Calculated properties

[GGA-PBEsol] ZrGeO4 (zirconium orthogermanate) [R-3m], [1-100], [0001] shear strain component = +1.2%: electron effective mass m* = 0.80 m0
[DFT-LDA] Ba2HfZrO6 [P4/mmm]: electron effective mass m* = 0.47 m0
[GGA-PBE] Bi3Sb3Se2STe6, sheet, +3% uniaxial strain in its plane, at right angles to a shortest lattice vector: electron effective mass m* = 0.10 m0
[PBE+D3] Mg2CdZnO4 [Cm]: electron effective mass m* = 0.21 m0
[GGA-PBEsol] AlSe (aluminium monoselenide), isolated sheet (remark: doubtful): electron effective mass m* = 0.50 m0
[PBE+D3] TlGaAlP3 [Imm2]: electron effective mass m* = 0.07 m0
[optB88-vdW] CuTaS3 [Pnma], (001) in-plane biaxial strain of +1%: electron effective mass m* = 0.97 m0
[r2SCAN+D3(BJ)] SnF2Br2 [Cmmm], (010) in-plane biaxial strain of +1.2%: electron effective mass m* = 0.43 m0
[LAK] BiPSe4 [Cmcm]: electron effective mass m* = 0.77 m0
[GGA-PBE] LaY2LuO6 [Cm], (100) in-plane biaxial strain of +1.5%: electron effective mass m* = 1.29 m0
[GGA-PBE] MgPbGe2N4 [Cm]: electron effective mass m* = 0.58 m0
[GGA-PBE] Sr2HfPbO6 [Pmm2]: electron effective mass m* = 0.25 m0
[mBJ] Pb5SSe4 [Immm] (remark: doubtful): electron effective mass m* = 0.20 m0
[r2SCAN+rVV10] AlSb (aluminium antimonide) [F-43m]: electron effective mass m* = 0.30 m0 [measured: electron mass = 0.3 m_e (optical)]
[r2SCAN meta-GGA] Ge3Si3N8 [Imm2]: electron effective mass m* = 0.36 m0
[GFN1-xTB (tight binding)] B2NP [Amm2]: electron effective mass m* = 0.56 m0
[GGA-PBE] Sr4ZrO6 [R-3c] (remark: doubtful): electron effective mass m* = 1.44 m0
[r2SCAN meta-GGA] MoAsF [R3m], +1.5% [1-100] uniaxial strain (remark: doubtful): electron effective mass m* = 0.92 m0
[GGA-PBEsol] GeSi2O6 [C2], (001) plane strained biaxially by -4.5%, remaining dimensions unchanged: electron effective mass m* = 0.50 m0
[TPSS] Na2PtO2 [Immm], (001) in-plane biaxial strain of +1.2%: electron effective mass m* = 0.90 m0
[GGA-PBEsol] CdZn4S5 [R3m], +2.25% [0001] uniaxial strain: electron effective mass m* = 0.16 m0
[DFT-LDA] ScInBi2O6 [R3]: electron effective mass m* = 0.76 m0
[DFT-LDA] B3NPAs [P3m1] (remark: doubtful): electron effective mass m* = 0.42 m0
[DFT-LDA] Ga3PAs2 [P3m1], at a pressure of 4 GPa: electron effective mass m* = 0.17 m0